Calculations on Sc substituting for Zr (next to 3 S and 3 Se) in a sheet of Zr2TiS3Se3 (1 in 6) with DFT-PBEsol (remark: doubtful) yield an energy of substitution of 0.0 eV.
With DFT (r2SCAN), we obtain for the point defect Hf_Y in Al3Cu2Y [P6/mmm] (1 out of 6) a unit-cell edge length a of 5.296 angstrom, a cell length c of 4.004 angstrom, an avg. dopant–NN distance (18 neighbors) of 3.176 angstrom and a ΔV/V (per-atom volumes) of -1.315 %.
With DFT-PBEsol, we obtain for Zn substituting for B in LiBH4 phase III (1 in 8) a total spin magnetic moment of the cell of 1 μ_B and a max. atomic spin moment m_s of 0.152 μ_B.
With DFT-PBEsol, we obtain for the point defect Mn_Cr in CrMo3 [Pm-3n] (1 out of 8) an electronic density of states near the Fermi level (within about 0.4 eV) of 0.797 states/eV per atom, a total spin magnetic moment of the cell of 0.729 μ_B and a max. atomic spin moment m_s of 1.128 μ_B.
With DFT-PBEsol, we obtain for the Ag3W5(010) surface [Immm] (11.3 Å slab) an E_surf of 2.3 J m-2.
With mTASK, we obtain for GaInSc2N4 [R3m] a calculated widest DOS gap near the Fermi level E_F of 2.027 eV and a calculated E_gap (HOMO-LUMO) of 2.027 eV.
With DFT-PBEsol, we obtain for UCsO3Br [P21/m] a total (electronic + ionic) dielectric constant of 10.
Calculations on the point defect Rh_Sn× in SnRh5YP2 [P4/mmm] (cell size N_atoms = 36) with DFT (r2SCAN) yield a mean outward displacement of first-shell atoms from the defect site of -0.058 angstrom and a maximum host-atom displacement of 0.065 angstrom.